DFT results

formula & symmetry & experiment & theory & result \\
\hline
1T-zirconium ditelluride & - & density = 6.38 g/cm³ & r2SCAN+D4 & density 6.08 g cm⁻³; density of states at the Fermi level 0.17 per eV per atom \\
GaZrTe & I4/mmm & - & r2SCAN+rVV10 & density 7.45 g cm⁻³; energy relative to competing phases 40 meV/atom; cohesive energy (E$_{coh}$) 4.66 eV atom⁻¹; density of states at the Fermi level 0.31 per eV per atom \\
LiPN$_{2}$ & I$\bar{4}$2d & - & DFT-r2SCAN & density 2.95 g cm⁻³; cohesive energy (E$_{coh}$) 4.60 eV atom⁻¹ \\
PrMg3 & Fm-3m & density = 3.485 g/cm³ (Fe3Al type, single crystal) & DFT-r2SCAN & density 3.47 g cm⁻³; energy relative to competing phases -34 meV/atom; density of states at the Fermi level 0.48 per eV per atom \\
LiLu$_{2}$Pt & Fm$\bar{3}$m & - & DFT-r2SCAN & density 11.43 g cm⁻³; cohesive energy (E$_{coh}$) 4.74 eV atom⁻¹; density of states at the Fermi level 0.823 per eV per atom \\
NiPd$_{2}$Al$_{3}$ & Cmmm & - & DFT-r2SCAN & density 7.27 g cm⁻³; energy relative to competing phases 45 meV/atom; cohesive energy (E$_{coh}$) 4.74 eV atom⁻¹; density of states at the Fermi level 0.31 per eV per atom \\
L12 CrCo$_{3}$ & - & - & DFT-PBE & density 8.74 g cm⁻³; energy relative to competing phases 33 meV/atom; cohesive energy (E$_{coh}$) 4.77 eV atom⁻¹; density of states at the Fermi level 0.96 per eV per atom \\
RbLiO & Pnma & - & DFT-r2SCAN & density 3.56 g cm⁻³; energy relative to competing phases 0 meV/atom; cohesive energy (E$_{coh}$) 3.24 eV atom⁻¹ \\